{"formula": "lithium oxide", "sg": "Pnma", "case": "biaxially strained by +3% in the (100) plane", "xc": "GLLB-SC", "hole mass (harmonic mean over directions) [m_e]": 1.844}
{"formula": "MgZn6S6Se", "sg": "R3m", "case": "-2% biaxial strain in the (0001) plane", "xc": "PBEsol", "hole mass (harmonic mean over directions) [m_e]": 0.408, "energy relative to the unstrained cell [meV/atom]": 7.858, "mean in-plane stress, positive in tension [GPa]": -3.040}
{"formula": "HfCe2O6", "sg": "P-3m1", "case": "uniaxial strain ∥ [0001]: -3%, transverse dimensions constant", "xc": "LDA", "hole mass (harmonic mean over directions) [m_e]": 1.578, "energy relative to the unstrained cell [meV/atom]": 12.21, "uniaxial stress, positive in tension [GPa]": -10.59}
{"formula": "Ge2ZnO2Cl2", "sg": "C2/m", "xc": "LDA", "hole mass (harmonic mean over directions) [m_e]": 1.711}
{"formula": "GeHBr3", "sg": "P63", "xc": "GLLB-SC", "hole mass (harmonic mean over directions) [m_e]": 2.405}
{"formula": "In2SiO5", "sg": "Pnma", "case": "cell parameters taken from Y2SiO5", "xc": "PBEsol", "remark": "doubtful", "hole mass (harmonic mean over directions) [m_e]": 3.871}
{"formula": "C10H4I2N4S4", "sg": "P21/c", "xc": "LDA", "hole mass (harmonic mean over directions) [m_e]": 0.869}
{"formula": "CdNiLa2O6", "sg": "R-3", "case": "cell parameters taken from La2NiZnO6", "xc": "PBEsol", "remark": "doubtful", "hole mass (harmonic mean over directions) [m_e]": 2.890}
{"formula": "V2LiNaSe3S", "sg": "C2/m", "case": "biaxially strained by +1.5% in the (001) plane", "xc": "HSE06", "remark": "doubtful", "hole mass (harmonic mean over directions) [m_e]": 1.192}
{"formula": "Ge8H26Al2N4", "sg": "P-1", "xc": "LDA", "hole mass (harmonic mean over directions) [m_e]": 2.268}
{"formula": "Y5N3O3", "sg": "Pmm2", "xc": "PBEsol", "remark": "doubtful", "hole mass (harmonic mean over directions) [m_e]": 1.324}
{"formula": "ScPO4", "sg": "P6222", "xc": "TASK", "remark": "doubtful", "hole mass (harmonic mean over directions) [m_e]": 2.740}
{"formula": "NbAlLu2O7", "sg": "Cm", "xc": "PBEsol", "remark": "doubtful", "hole mass (harmonic mean over directions) [m_e]": 3.138}
{"formula": "ZnCdGeSe4", "sg": "I-4", "case": "biaxially strained by -3% in the (001) plane", "xc": "r2SCAN", "remark": "doubtful", "hole mass (harmonic mean over directions) [m_e]": 0.768}
{"formula": "Ba2La2O5", "sg": "P4/mmm", "case": "on the lattice of Ba2Y2O5", "xc": "TM", "remark": "doubtful", "hole mass (harmonic mean over directions) [m_e]": 1.072}
{"formula": "C5H13Cl3N2Zn", "sg": "P21", "xc": "optB88-vdW", "remark": "doubtful", "hole mass (harmonic mean over directions) [m_e]": 3.876}